Simulation summary

- monoclinic MnNiSb6 (C2/m): DFT-LDA magnetization M 0.13 μB per atom
- Sn2GeSi (P-4m2), -0.5% biaxial strain in the (001) plane: DFT (PBEsol) V/N 27.6 Å^3/atom